First-principles data

With hybrid DFT (HSE06), we obtain for a (100) slab of TiV3 in P4/nmm (7.5 Å film) (remark: doubtful: it includes the strain energy of another functional's geometry) a surface energy of 2.20 J/m².
With DFT (LDA), we obtain for a (110) slab of MgRhNiIn in F-43m (4.4 Å film) (remark: doubtful: it includes the strain energy of another functional's geometry) a surface energy of 1.46 J/m².
Calculations on a (110) slab of Ta5WRu4 in P4/mmm (9.0 Å film) with MACE-MPA-0 (machine-learned potential) yield a surface energy of 2.14 J/m².
With r2SCAN+D4, we obtain for a (11-20) slab of CsRbLa2O4 in P-6m2 (7.4 Å film) a surface energy of 0.74 J/m².
With SevenNet-l3i5+D3(BJ) (machine-learned potential), we obtain for a (110) slab of MgBeSe2 in I-42d (8.0 Å film) a surface energy of 0.70 J/m².
With DFT (r2SCAN), we obtain for a (010) slab of Na5InO4 in Pmmn (3.8 Å film) a surface energy of 0.86 J/m².
With hybrid DFT (HSE06), we obtain for a (11-20) slab of Pd3Au2In2Sn in R3m (4.4 Å film) (remark: doubtful: it includes the strain energy of another functional's geometry) a surface energy of 0.85 J/m².
Calculations on a (11-20) slab of layered hexagonal MgMoN2 (5.8 Å film) with MACE-MPA-0 (machine-learned potential) yield a surface energy of 2.05 J/m².
Calculations on a (11-20) slab of LaAuAs in P6_3/mmc (4.4 Å film) with DFT (r2SCAN) yield a surface energy of 0.88 J/m².
With PET-OMat-S (machine-learned potential), we obtain for a (010) slab of Na6CdGe2 in C2/m (10.4 Å film) a surface energy of 0.36 J/m².
With DFT (r2SCAN), we obtain for a (001) slab of Y3Zn2Si4 in C2/m (15.7 Å film) a surface energy of 1.18 J/m².
Calculations on the (001) surface of ScIrO4 in P21/c (3.5 Å film) with WC (remark: doubtful: it includes the strain energy of another functional's geometry) yield a surface energy of 1.24 J/m².
Calculations on the (100) surface of Sc2Co2Zn in Immm (11.8 Å film) with DFT-PBEsol yield a surface energy of 1.85 J/m².
Calculations on the (100) surface of LaAuZn2In in I-4m2 (6.5 Å film) with AM05 (remark: doubtful: it includes the strain energy of another functional's geometry) yield a surface energy of 1.20 J/m².
Calculations on a (10-11) slab of AgSnBi in R-3m (11.5 Å film) with DFT-PBEsol yield a surface energy of 0.49 J/m².
Calculations on the (100) surface of BaVNiP2 in I-4m2 (3.9 Å film) with DFT-PBEsol yield a surface energy of 1.27 J/m².